Simulation summary

* pyrochlore Y2Hf2O7 [Fd-3m]: r2SCAN+rVV10 surface energy of the lowest termination of (001) 1.752 J/m²
* SrScF5 [#15]: r2SCAN meta-GGA bulk modulus 98 GPa
* Ta5Mo11 [#123]: r2SCAN meta-GGA shear modulus 114 GPa, Young's modulus 298 GPa
* Mn3FeGe2(001) slab [#8]: r2SCAN meta-GGA surface energy 1.15 J/m²
* Na2AuSb [#63]: r2SCAN+rVV10 density 6.03 g/cm³, energy above competing phases -45 meV/atom, cohesive energy 2.73 eV/atom
* Cr3Si-type Nb3Os: DFT (PBEsol) bulk modulus 242 GPa
* TiVO3(01-12) slab [#148]: RPBE (remark: on (01−12), next to O, Ti and V) barrier to splitting gaseous N2 in RPBE 4.12 eV, barrier to splitting adsorbed N2 in RPBE 4.53 eV, transition-state energy for splitting N2 in RPBE 4.122 eV, energy of N2's fragments side by side in RPBE 3.60 eV
* Zr31VN32 [#221]: r2SCAN meta-GGA calculated band gap 0.00 eV
* UTi3Tc4 [Pmmm], (112) surface: r2SCAN meta-GGA adsorption energy of whole H2 in r2SCAN -0.22 eV
* SrRh6Si4 [#187]: r2SCAN meta-GGA volume 14.7 Å³ per atom
* Gd3Pd2In3 [#189]: r2SCAN meta-GGA largest atomic moment 7.11 μB, magnetisation 0.00 T, size of the spin polarisation at Fermi level 0.00 %, lead of parallel spins over the best other order -8 meV per magnetic atom
* K2Ca2Si2O7 [#162]: r2SCAN+rVV10 formation energy -3.01 eV per atom